DFT results

formula	space group	system	method	result
Co2PdNi	I-4m2	(100) surface, 3.6 Å film	EAM (force field)	specific surface energy 1.89 J/m²
Sr3CaPd2Ni2As8	Cm	-	GGA-PBEsol	E_form -0.77 eV/atom
PdAgSn4	P4/mmm	(101) surface plane, 15.1 Å film	r²SCAN+SOC	average DOS within approximately ±0.2 eV of the Fermi level 0.467 states/eV per atom
Au3Cu2	I4/mmm	(110) surface plane, 8.0 Å film	BEEF-vdW	calculated electronic band gap 0.00 eV